Calculated properties

amorphous phase of In-Ga-Zn-O with 10:1:1 cation stoichiometry, O atom (neighbours Zn at 1.98 Å (which has 5 O), In at 2.19 Å (5 O), In at 2.24 Å (6 O), In at 2.37 Å (6 O); 2.38 Å from the defect) at an O vacancy (charge +2; the missing O was bonded to 2 In and 1 Zn; nearest metals In at 2.1 Å, Zn at 2.2 Å, In at 2.6 Å, In at 3.3 Å and In at 3.4 Å); r2SCAN ΔSCF (remark: not checked against measurements; a learned potential made the glass; without the cell's charged background, about 0.2 eV higher per unit of positive charge); core-level O 1s binding-energy shift (relative to its element's mean in the defect-free film) -0.28 eV
GaAs (space group F4̄3m), Ga-site C at the 90° As-core Shockley partial, Burgers vector 1/6⟨112⟩, line along ⟨110⟩, glide plane (111), core structure: glide set, with the double-period reconstruction, one defect per 16.0 Å of line; HSE06 on r2SCAN geometries (remark: the same calculation in r2SCAN missed its lab check in Si; the core shifts or is rebuilt, so it depends on the defects' spacing; includes the potential of a charged line, which depends on the cell); binding energy to the dislocation (positive if they attract, Fermi level at mid-gap, charge -1 at the core and +1 in the bulk) 0.76 eV; binding energy to the dislocation (positive if they attract, charge +1) 0.44 eV; binding energy to the dislocation (positive if they attract, charge -1) 1.80 eV
indium zinc oxide (amorphous, 1 In per 1 Zn), 15 non-hydroxyl O atoms (those within 4 Å of the defect) at an O vacancy holding two H (charge +2; as one H on metal and a hydroxyl; the missing O was bonded to 4 In; nearest metals In at 1.9 Å, In at 2.2 Å, In at 2.3 Å, In at 2.3 Å and Zn at 3.5 Å); DFT-r2SCAN (remark: not checked against measurements; a learned potential made the glass; without the cell's charged background, about 0.2 eV higher per unit of positive charge); mean initial-state O 1s binding-energy shift (relative to the same atoms without the defect) 0.15 eV
electron-impact ion-pair formation from gas-phase Al(CF₃)₂ yielding Al(CF₃)⁺ and CF₃⁻; r2SCAN-D4//ωB97X-D3(BJ) (remark: not checked against measurements); thermochemical threshold energy at 0 K 8.65 eV
gas-phase dissociative ionization e⁻ + Ga(CH2tBu)Cl2 → Ga(CH2tBu)Cl⁺ + Cl + 2 e⁻; r2SCAN-D4//ωB97X-D3(BJ) (remark: not checked against measurements); thermochemical threshold energy at 0 K 10.94 eV
substrate-free HfO₂ film 6 cation layers thick, cut parallel to the (010) plane of the monoclinic P21/c crystal, adsorbate-free; r2SCAN+rVV10 (remark: not checked against measurements); mean bond length in cation layer 1 (counted from the surface, mean of both faces) 2.078 Å; mean bond length in cation layer 2 (counted from the surface, mean of both faces) 2.128 Å; mean bond length in cation layer 3 (counted from the surface, mean of both faces) 2.118 Å
free-standing monolayer h-BN with a four-atom hole (one N and its three neighbours) whose 6 rim atoms each carry one H, plus one adsorbed Ga atom, adsorption minimum, periodically repeated 74-atom sheet; r2SCAN+rVV10; highest filled level relative to the vacuum (on the atom's side) -3.36 eV; lowest empty level relative to the vacuum (on the atom's side) -2.23 eV
combined attack of HF and H₃O⁺ on a SiF₃-OSiH₃ cluster representing SiO₂ with Si–O bond rupture in aqueous medium, explicit solvation by 3 extra waters, 1 molar etchant in preassociated form, associative channel; r2SCAN-D4/SMD//B3LYP-D4 (remark: this method missed its lab check); Gibbs energy of the reactant complex relative to the separated reactants (25 °C) 25.1 kJ/mol; Gibbs energy of the first transition state relative to the separated reactants (Si-F forms and H transfer, 25 °C) 36.6 kJ/mol; Gibbs energy of the first intermediate relative to the separated reactants (adduct, 25 °C) 22.4 kJ/mol; Gibbs energy of the second transition state relative to the separated reactants (H transfer, 25 °C) 33.2 kJ/mol; Gibbs energy of the second intermediate relative to the separated reactants (adduct, 25 °C) 33.7 kJ/mol; Gibbs energy of the third transition state relative to the separated reactants (Si-O breaks, 25 °C) 45.7 kJ/mol
loss of H⁺ from [In(H₂PO₄)(H₂O)₅]²⁺ to form [In(HPO₄)(H₂O)₅]⁺ in aqueous solution, ligand, in any protonation state: phosphate; ωB97M-V/C-PCM//B3LYP-D4 with no outer waters and a literature proton hydration energy (remark: the same calculation in ωB97M-V/SMD missed its lab check); pKa at 25 °C -2.9
low-density a-InGaZnO₄ (ρ = 5.53 g/cm³), O atom (bonded to 1 In and 2 Ga at 1.83 to 2.20 Å), sample 5, generated by quenching, no defect introduced; DFT-r2SCAN (remark: such values missed their lab check; a learned potential made the glass); quadrupole coupling C_Q of ¹⁷O 5.85 MHz; field-gradient asymmetry η 0.50
amorphous Ga₂O₃ (a-Ga₂O₃), O atom (bonded to 3 Ga; 3.52 Å from the defect) (the lower in coupling of 2 such) at an O vacancy (charge +2; the missing O was bonded to 3 Ga; nearest metals Ga at 1.9 Å, Ga at 2.0 Å, Ga at 2.1 Å, Ga at 2.7 Å and Ga at 2.9 Å); DFT-r2SCAN (remark: such values missed their lab check; a learned potential made the glass); quadrupole coupling C_Q of ¹⁷O 4.22 MHz; field-gradient asymmetry η 0.29
amorphous In-Ga oxide (In:Ga = 2:1), O atom (bonded to 1 In and 2 Ga; 2.75 Å from the defect) at an O vacancy (charge +2; the missing O was bonded to 1 In and 2 Ga; nearest metals Ga at 2.3 Å, Ga at 2.4 Å, In at 2.4 Å, Ga at 3.1 Å and Ga at 3.1 Å); DFT-r2SCAN (remark: such values missed their lab check; a learned potential made the glass; the structure isn't a minimum in HSE06; includes a lasting rearrangement of the glass); quadrupole coupling C_Q of ¹⁷O 6.14 MHz; field-gradient asymmetry η 0.56
amorphous SiO₂ film surface with an areal OH density of 4.1/nm², reaction O-H* + HfI4 → O-HfI3* + HI at a full inhibitor layer of trimethoxy(propyl)silane (bound by Si(nPr)(OMe)3 + H* → SiC5H13O2* + CH4O; 2.8 per nm²), less one molecule per cell,, 1.45 nm² periodic slab model; r2SCAN+rVV10 (remark: not checked against measurements; one patch of a glass that a learned potential made; the slab has a lower form); transition-state energy (relative to the separated reactants) -0.70 eV; activation barrier (from the adsorbed state) 0.68 eV; shift of the transition-state energy by the inhibitor (inhibited less uninhibited surface, each at its best site) 0.11 eV; reaction energy (from the separated reactants to the adsorbed products) -1.06 eV; reaction energy (from the separated reactants to the separated products) -0.77 eV
TaSi₂ (space group P6₂22); RPBE + defect scattering theory (remark: not checked against measurements; this defect holds the excess only above a site fraction of about 7e-09 at 400 °C); residual resistivity per at.% of excess Ta (dilute limit, with Ta on Si's site as the compensating defect) 54.5 μΩ cm
Sc-substituted wurtzite AlN (25% of all cation sites) with neighboring c-plane cation layers filled one by one, mechanically free, Al₃₆Sc₁₂N₄₈ cell, lowest of the unconstrained pathways found for reversing the polarization of 48 formula units; HSE06 on r2SCAN+rVV10 geometries; calculated band gap (at the transition state) 4.3 eV
clean Ta(110), etch step Cl2(g) → 2 Cl (each on 3 Ta) (Cl2 breaking its Cl-Cl bond), in-plane supercell area: 1.23 nm2; r2SCAN+rVV10 (remark: not checked against measurements; no saddle was found); activation barrier (from the start of the path) 0.00 eV
Σ93 (825)[11-2] symmetric tilt grain boundary in fcc Ir; LAK + Landauer transport (remark: the same calculation in r2SCAN missed its lab check); specific resistance 0.692 fΩ m²; mean electron reflection probability 58.0 %; Landauer conductance per area 0.8372 ×10¹⁵ S/m²
gaseous Hf(NMe2)2(NEtMe), name: bis(dimethylamido)(ethylmethylamido)hafnium; r2SCAN-D4//ωB97X-D3(BJ) (remark: not checked against measurements); vertical ionization energy 5.42 eV; adiabatic ionization energy 5.20 eV
Hf₀.₅Zr₀.₅O₂:Ti (3.12 cat%) in the monoclinic P21/c phase, cell and ions relaxed to zero stress, single Zr₁₆Hf₁₅TiO₆₄ SQS cell; r2SCAN+rVV10 (remark: not checked against measurements); mean optical permittivity 4.80
gaseous TiF(OH)2, name: fluorodihydroxotitanium; ωB97M-V//ωB97X-D3(BJ) (remark: not checked against measurements); vertical ionization energy 8.40 eV; adiabatic ionization energy 8.06 eV; vertical electron affinity 0.16 eV; adiabatic electron affinity 0.41 eV; anion vertical detachment energy 0.96 eV
amorphous phase of In-Ga-Zn-O with 2:1:1 cation stoichiometry, Ga atom (bonded to 4 O; 3.50 Å from the defect) at an O vacancy holding one H (charge -1; as H on metal; the missing O was bonded to 1 In, 1 Ga and 2 Zn; nearest metals In at 1.8 Å, Zn at 2.0 Å, Zn at 2.3 Å, Ga at 2.7 Å and Ga at 3.5 Å); HSE06 on r2SCAN geometries (remark: such values missed their lab check; a learned potential made the glass; it may ionize in a larger cell; metals trap two of the electrons, and in HSE06 such forms are almost never as stable as charge +1); quadrupole coupling C_Q of ⁷¹Ga 24.4 MHz
rupture of the B–O linkage in [B(OH)F₂-OSiH₃]⁻, a molecular cluster model of borosilicate glass, on reaction with HF₂⁻ under aqueous conditions, dissociative mechanism, 3 additional explicit waters, etchant concentration 1 mol/L; ωB97M-V/SMD//B3LYP-D4 (remark: this method missed its lab check; in ωB97M-V/SMD it lies below a neighboring minimum, so is no barrier from that side; continuum solvation is poor at so high a charge); Gibbs energy of the first transition state relative to the separated reactants (B-O breaks and H transfer, 25 °C) 84.8 kJ/mol
2H-AlN, vacancy–hydrogen complex (Vac_Al–Hᵢ), charge +1, spin 3/2, about Cs symmetry, nucleus: Al with 4 N at 1.87 to 1.88 Å, 1.88 Å from the atom with the most spin, mean of 2 alike, the higher in isotropic coupling's size of 2 such; r2SCAN on HSE06 geometries (remark: a state with opposed spins is lower; the ground state is unsure; the isotropic part lacks core polarization); isotropic ²⁷Al hyperfine coupling a -9.80 MHz; axial ²⁷Al hyperfine coupling b (A∥ = a + 2b) 0.29 MHz
indium gallium oxide (amorphous, 3 In per 1 Ga), Ga atom (neighbours O at 1.88, 1.90, 1.93, 1.95 and 2.12 Å; nearest metal In at 3.05 Å), sample 1, generated by quenching, no defect introduced; r2SCAN ΔSCF (remark: not checked against measurements; a learned potential made the glass); core-level Ga 2p binding-energy shift (relative to its element's mean in the defect-free film) -0.33 eV
clean Cu(111), reaction [C4H9S]* + SiH3(NiPr2) → NiPr2* + [C4H9S]SiH3 (SiH3(NiPr2) = (diisopropylamino)silane) at a full inhibitor layer of butanethiol (bound by BuSH → C4H9S* + ½ H2; 6.1 per nm²), less one molecule per cell,, at a gas pressure of 10 Pa, in a 1.48 nm² simulation cell; transition-state theory on optB88-vdW//r2SCAN+rVV10 (remark: not checked against measurements; a surface atom is drawn up, over an unknown barrier; from a constrained structure, not a true saddle; the final products' energy is unknown; with estimated vibrations); log10 of the net rate per site in s⁻¹, ignoring competing reactions (150 °C) -32.7; log10 of the net rate per site in s⁻¹, ignoring competing reactions (250 °C) -26.7; log10 of the net rate per site in s⁻¹, ignoring competing reactions (350 °C) -22.6
single interstitial Mo atom in a-TiO₂, charge state +4, ground-state site in each structural model, averaged over models; DFT-r2SCAN (remark: a learned potential made the glass; charge or spin leaves the guest in some cells); Bader charge of Mo 2.42 e; net spin moment 2 μB
Zn_Mo in free-standing monolayer 2H-MoS₂; r2SCAN+rVV10 (remark: a lower bound, as the guest's own compounds aren't counted; not checked against measurements); formation energy when neutral (Mo-rich, with Zn from hcp Zn) 5.42 eV; formation energy when neutral (S-rich, with Zn from hcp Zn) 2.65 eV
Na (space group P63/mmc), r2SCAN structure; LAK + Boltzmann transport with a constant relaxation time (remark: the same calculation in r2SCAN missed its lab check on Hall coefficients for a constant mean free path); ordinary weak-field Hall coefficient at 295 K (negative if electron-like) (field along a) -2.35 ×10⁻¹⁰ m³/C; ordinary weak-field Hall coefficient at 295 K (negative if electron-like) (field along c) -2.36 ×10⁻¹⁰ m³/C; ordinary weak-field Hall coefficient at 295 K (negative if electron-like) (averaged over directions) -2.35 ×10⁻¹⁰ m³/C
e + GeCl(OH)₂ → OH + GeCl(OH)+ + 2e (dissociative ionization, gas phase); PBE0-D3(BJ)//ωB97X-D3(BJ) (remark: not checked against measurements); thermochemical threshold energy at 0 K 11.97 eV
a C dangling bond (backed by three Si) near the interface of SiO2 on the polar faces of 4H-SiC, 0.8 Å into the 4H-SiC from interface 2, the C face, (000-1), of 4H-SiC against SiO2, total charge 0, reaction: C• + H2 → C-H + H; r2SCAN+rVV10 (remark: one path at one site in one model; the H2 is bound to the site; the released atom ends up bonded, not free; the start is hardly a minimum; the same calculation in HSE06 missed its lab check); energy of the initial state relative to the neutral dangling bond alone and H2 in the gas 0.99 eV
alpha-Al₂O₃, oxygen vacancy defect (Vac_O), q = -1, S = 1/2, approximately C1 symmetry; DFT-HSE06 (remark: this charge is never the stable one); net spin on all the Al atoms 0.69 electrons; net spin on all the O atoms 0.30 electrons
clean (100)-oriented MgO surface, Cl atom (bonded to Si, and to Mg of the surface) of intact adsorbed SiMe3Cl, coverage = 0.71/nm2; r2SCAN ΔSCF on r2SCAN+rVV10 geometries (remark: its lab check passed, but had no case like this; at best metastable, as a reacted form is lower); core-level Cl 2p3/2 binding energy (from the vacuum level of the adsorbate-free surface, calibrated to one measured line) 204.87 eV